PBEsol gives Co5Ge2Si3 (C2/m) a total magnetic moment per atom of 0.2 μ_B/atom.

PBE predicts that KNaGeAs2 (Ima2) (-1% biaxial strain in the (001) plane) has a cell parameter a of 6.584 Å, a cell length b of 6.732 Å, a unit-cell parameter c of 13.04 Å, a density of 3.270 g/cm3, an avg. NN distance r_NN of 2.786 Å and a minimum distance from As to its nearest neighbors of 2.479 Å.

WC gives Li2BiNbO6 (R-3) a mean atomic volume of 12 Å^3/atom.

MACE-MPA-0 (machine-learned potential) predicts that CSi2 (P-3m1) (uniaxially strained by +1.5% along [11-20]) has a strain energy of 1.187 meV atom⁻¹ and a uniaxial stress σ (positive in tension) of 1.912 GPa.

PBEsol gives In2NAs (P3m1) a mean atomic volume of 21 Å^3/atom.

PET-OMAD-S (machine-learned potential) gives Sc2InN3 (I4/mmm) a bulk modulus K of 191 GPa.

PBE gives scandium tantalate (Cmc21) a ΔE_f of -3.1 eV per atom.

PBEsol predicts that zinc-blende hafnium carbide has a bulk modulus K of 167 GPa. Measurements on HfC (B1 NaCl, Fm-3m) find a bulk modulus of 242 GPa (298 K).

PET-OMat-S (machine-learned potential) predicts that Pu2C3-type yttrium sesquicarbide has a mean atomic volume of 14 Å^3/atom.

MACE-MPA-0 (machine-learned potential) gives Li2SnN2 (P-3m1) (+2.25% shear deformation between [0001] and [1-100]) (remark: without LO-TO splitting) a highest phonon wavenumber at q = 0 (without LO–TO splitting) of 515 1/cm.

MACE-MPA-0 (machine-learned potential) gives Nb2Mo3 (C2/m) (uniaxially strained by -1% along [100]) a strain energy of 0.829 meV atom⁻¹ and a uniaxial stress σ (positive in tension) of -1.639 GPa.

GW (G₀W₀@PBE) predicts that CdZnSeTe (Pmm2) has a theoretical band gap of 1.4 eV.